Simulation summary

According to DFT (PBE), the hexagonal molybdenum monophosphide(11-20) surface (6.5 Å thick layer) has a surface energy of 2.3 J/m².

According to DFT (PBE), the rhombohedral BiAlO<sub>3</sub>(11-20) surface (10.8 Å thick layer) has a mean distance to the nearest neighbour of 1.940 Å, a distance between the film's outermost nuclei of 10.26 Å and a shortest distance between two atoms of 1.788 Å.

According to DFT (PBE), the (110) surface of Ti4CN3 (space group P4/mmm) (4.3 Å film) has a density of states within about 0.2 eV of the Fermi level of 0.495 states/eV per atom.

At the DFT (r2SCAN) level, B replacing N (B<sub>N</sub>) (next to 2 Ti and 4 Zr) in monoclinic ZrTiN<sub>2</sub> (space group P2/m) (sublattice concentration 1/16) shows a density of states within about 0.4 eV of the Fermi level of 0.352 states/eV per atom.

According to PBE+D3(BJ), an isolated sheet of 3R-molybdenum(IV) selenide (4 monolayers) has a mean electron effective mass of 0.68 electron masses.

According to DFT (PBE), Pb replacing Al (Pb<sub>Al</sub>) (site 2 of 2) in trigonal InAl<sub>2</sub>P<sub>3</sub> (space group P3m1) (sublattice concentration 1/8) (remark: doubtful: the moment doesn't fit the electron count, so bands are partly filled on this k-mesh) has a net spin moment of the cell of 0.554 μB and a largest spin moment on one atom of 0.074 μB.

At the DFT (r2SCAN) level, a (010) film of WMo2 (about 9 Å thick ({110} on the underlying cubic axes), with Re for the outermost Mo) shows a work function of 4.9 eV.

At the PBE+D3(BJ) level, a neutral vacant Nb site (Va<sub>Nb</sub>) (site 2 of 2) in orthorhombic Nb<sub>3</sub>SnS<sub>8</sub> (space group Imm2) (24-site supercell) shows a mean outward shift of the defect site's first shell of neighbours of -0.168 Å and a largest shift of a host atom of 1.208 Å.

According to HSE06@PBE, the chalcopyrite silver gallium diselenide(110) surface (4.3 Å thick layer) has a calculated band gap of 3.1 eV. As measured, bulk AgGaSe2 (I-42d) has a band gap of 1.8 eV.

According to PBE0@PBE, a neutral vacant S site (Va<sub>S</sub>) (next to 3 Bi) in a sheet of SnBiSbS<sub>4</sub> (28-site supercell) has a calculated gap between filled and empty levels of 1.026 eV.

At the DFT (r2SCAN) level, ZrV2Si6 (space group C222) shows a volume of 14 Å³ per atom.

According to DFT (PBEsol), the orthorhombic Fe<sub>2</sub>Ni(110) surface (space group Cmme) (4.6 Å thick layer) (remark: doubtful) has a spin polarisation near the Fermi level of -52.33 %.

According to SevenNet-0 (machine-learned potential), a neutral O vacancy (next to 2 Ru and 1 Ti) in TiRuO4 (space group P-421m) (24-atom cell, from the pure elements) has a formation energy of 3.0 eV.

According to PBE+D3(BJ), a neutral Te-on-Se antisite defect (Te<sub>Se</sub>) in hexagonal VSeTe (space group P-6m2) (24-atom cell, μ<sub>i</sub> = μ<sub>i</sub>(pure element)) has a formation energy of 0.6 eV.

According to MACE-MPA-0 (machine-learned potential), the orthorhombic TiNbP<sub>2</sub>(100) surface (space group Imm2) (5.0 Å thick layer) has a surface energy of 2.4 J/m².

At the r²SCAN+D3(BJ) level, Hf4S4Te3Se (space group P1) shows a mean distance from Te to its 3 nearest neighbours of 2.887 Å.